We ran a calculation of effective masses (r2SCAN on HSE06's structure, without spin-orbit coupling) on CsLaO2 (P63/mmc) and found that its splitting between the spin-up and spin-down valence band maxima is 0.00 eV.
We ran a calculation of effective masses (r2SCAN on HSE06's structure, without spin-orbit coupling) on Cs2RhTlH6 (Fm-3m) and found that its splitting between the spin-up and spin-down valence band maxima is 0.00 eV and its mean m* of the heavier charge carrier (r²SCAN) is 6.33 mₑ.
We ran a calculation of effective masses (r2SCAN on HSE06's structure, without spin-orbit coupling) on sodium yttrium oxide (NaYO₂) (P6₃/mmc) and found that its splitting between the spin-up and spin-down valence band maxima is 0.00 eV.
We ran a calculation of effective masses (r2SCAN on HSE06's structure, without spin-orbit coupling) on lithium gallium oxide (LiGaO₂) (Pna2₁) and found that its splitting between the spin-up and spin-down valence band maxima is 0.00 eV.
We ran a calculation of effective masses (r2SCAN on HSE06's structure, without spin-orbit coupling) on Tl₂HgSiS₄ (I4̄2m) and found that its splitting between the spin-up and spin-down valence band maxima is 0.00 eV and its mean m* of the heavier charge carrier (r²SCAN) is 1.42 mₑ.
We ran a calculation of effective masses (r2SCAN on HSE06's structure, without spin-orbit coupling) on Cs2SbCl6 (I41/amd) and found that its splitting between the spin-up and spin-down valence band maxima is 0.00 eV and its mean m* of the heavier charge carrier (r²SCAN) is 11.62 mₑ.
We ran a calculation of effective masses (r2SCAN on HSE06's structure, without spin-orbit coupling) on thallium tetrathiophosphate (Tl₃PS₄) (I4̄3m) and found that its splitting between the spin-up and spin-down valence band maxima is 0.00 eV.
When Na₅AlS₄ (P4̄2m) is calculated with a calculation of effective masses (r2SCAN on HSE06's structure, without spin-orbit coupling), the splitting between the spin-up and spin-down valence band maxima is 0.00 eV.
When Sn3O4 (P21/c) is calculated with a calculation of effective masses (r2SCAN on HSE06's structure, without spin-orbit coupling), the splitting between the spin-up and spin-down valence band maxima is 0.00 eV and the mean m* of the heavier charge carrier (r²SCAN) is 1.43 mₑ.
We ran a calculation of effective masses (r2SCAN on HSE06's structure, without spin-orbit coupling) on Rb₂Sn₂O₃ (R3̄m) and found that its splitting between the spin-up and spin-down valence band maxima is 0.00 eV.